Simulation summary

We ran SevenNet-l3i5 (machine-learned potential) on KZr3O6 in No. 8 (remark: without LO-TO splitting) and found that its highest phonon wavenumber at q = 0 (without LO–TO splitting) is 522 cm^-1.